DFT results

ordered Hf0.5Zr0.5O2 (No. 2) by r²SCAN => net magnetic moment μ 0.0 Bohr magnetons per atom
KCaPt2P2 (No. 44) by r²SCAN => net magnetic moment μ 0.0 Bohr magnetons per atom